Calculated properties

Compound & System & Method & Remark & Result \\
\hline
Hdmap adsorbed on Al/Cu-terminated η2-CuAl(001) (axes b < c < a) & Hdmap: 1-dimethylamino-2-propanol & detailed balance with unit sticking on r2SCAN+rVV10//rev-vdW-DF2 & the same calculation in rev-vdW-DF2 missed its lab check on binding energies & log10 of the rate constant for desorption in s⁻¹ at 200 °C 1.4; log10 of the rate constant for desorption in s⁻¹ at 300 °C 4.4; log10 of the rate constant for desorption in s⁻¹ at 400 °C 6.4 \\
[Zn(C₆H₈N₃O₂)(H₂O)₃]⁺(aq) & octahedral, singlet, ligand bound by 1 amine N, 1 carboxyl O and 1 ring N, protonated at ring N; ligand, in any protonation state: L-histidinate & ωB97M-V/SMD//B3LYP-D4 with no outer waters & - & HOMO energy -8.965 eV; E_LUMO (possibly a diffuse state) 0.446 eV; gas-to-solution transfer energy (continuum solvent model) -375.1 kJ/mol; magnitude of the dipole moment with the center of mass as origin 16.99 D \\